Simulation summary

We ran r²SCAN+U, at the ground state's structure on C2AS (Ca$_{2}$Al$_{2}$SiO$_{7}$) (P2$_{1}$, no. 4) and found that its estimated depth of Ce³⁺'s 5d level below the conduction band is 0.82 eV.
We ran r2SCAN meta-GGA on Fe$_{9}$Ni$_{8}$Te$_{4}$ (iron nickel telluride) (P4/m, no. 83) and found that its bulk modulus is 92 GPa.
When the (10-10) surface of V4P3S (P63/mmc) is calculated with RPBE, the adsorption energy of H by RPBE is -0.13 eV.
We ran r²SCAN+U on Al$_{4}$Mo$_{2}$O$_{9}$ (aluminum molybdenum oxide) (P$\bar{3}$c1, no. 165) and found that its shear modulus is 127 GPa and its Young's modulus is 324 GPa.
We ran r2SCAN meta-GGA on a neutral vacant O site in MgSc$_{4}$Al$_{6}$O$_{16}$ (magnesium scandium aluminum oxide) (P2/c, no. 13) (O-rich) and found that its defect formation energy is 6.70 eV.
We ran r²SCAN+rVV10 on Sr$_{3}$Sc$_{4}$Zn$_{10}$ intermetallic (P$\bar{6}$m2, no. 187) and found that its shear modulus is 25 GPa and its Young's modulus is 62 GPa.
We ran r2SCAN meta-GGA on Ba$_{15}$V$_{32}$O$_{77}$(AsO$_{3}$)$_{2}$(SeO$_{3}$)$_{15}$ (Pm, no. 6) and found that its volume is 14.1 Å³ per atom.
We ran r²SCANh on Zn$_{7}$CrTa$_{16}$O$_{48}$ (zinc chromium tantalum oxide) (Cmmm, no. 65) and found that its density is 8.44 g/cm³ and its energy above competing phases is 13 meV/atom.
When Mg$_{6}$CoO$_{7}$ (magnesium cobalt oxide) (R$\bar{3}$, no. 148) is calculated with HSE06, of the electrons alone, at long wavelengths, the refractive index is 1.787 and the birefringence is 0.000.
We ran r2SCAN meta-GGA on a (100)-oriented surface of YHfAu$_{6}$ intermetallic (P2$_{1}$/m, no. 11) and found that its work function is 4.39 eV.
When LaCu$_{3}$ intermetallic (Pmma, no. 51) is calculated with r²SCAN+rVV10, the density is 7.87 g/cm³, the energy above competing phases is 14 meV/atom, the cohesive energy is 4.29 eV/atom and the states at Fermi level is 0.52 per eV per atom.
When trigonal Hf8CdAl2PbN5 (P3m1) is calculated with GGA-PBEsol, the calculated band gap is 0.00 eV.
When BaHfGe$_{2}$O$_{7}$ (P2$_{1}$/c, no. 14) is calculated with r2SCAN meta-GGA, the volume is 15.2 Å³ per atom.
When PdAu$_{9}$Ta$_{12}$N$_{10}$ (palladium gold tantalum nitride) (Pmm2, no. 25) is calculated with r2SCAN meta-GGA, the volume is 13.2 Å³ per atom.
When the Na$_{3}$Ca$_{12}$Bi$_{4}$Se$_{3}$Br$_{9}$ (310) surface (Pm$\bar{3}$n, no. 223) is calculated with r2SCAN meta-GGA (remark: may be polar), the surface energy is 0.46 J/m².
When the (10-10) surface of Zr5RuSb3 (P63/mcm) is calculated with the study of adsorption in HSE06 (starting from r²SCAN's structures), the adsorption energy of H by HSE06 is -0.99 eV.
When NiAs-type titanium monoantimonide is calculated with r²SCAN+rVV10 (remark: the magnetic order is undecided), the net moment is 0.00 μB per atom.
We ran r2SCAN meta-GGA on Ac6MoO12 (R-3) and found that its net moment is 0.00 μB per atom.
We ran r2SCAN meta-GGA on a (010)-oriented surface of Na$_{2}$LaNdTe$_{4}$ (sodium lanthanum neodymium telluride) (Cm, no. 8) and found that its surface energy is 0.60 J/m².
We ran r2SCAN meta-GGA on Lu$_{6}$Zr$_{21}$C$_{26}$ (lutetium zirconium carbide) (R$\bar{3}$m, no. 166) and found that its energy of formation is -0.84 eV per atom.
When a Zn interstitial in chalcopyrite zinc silicon nitride is calculated with the study of a defect (r²SCAN, against HSE06's band edges), the defect's formation energy in mid-gap, under the growth that favours it is 4.65 eV and the interstitial's formation energy in mid-gap, from its element is 4.65 eV.
When lithium scandate (LiScO$_{2}$) (P6$_{3}$/mmc, no. 194) is calculated with HSE06 hybrid DFT, the calculated band gap is 5.34 eV.
When the (130) surface of Zr4CAs (Cmc21) is calculated with r2SCAN meta-GGA, the surface energy is 1.54 J/m².
When Li$_{3}$MgTaO$_{5}$ (lithium magnesium tantalum oxide) (P$\bar{1}$, no. 2) is calculated with GGA-PBEsol, the energy of formation is -2.60 eV per atom.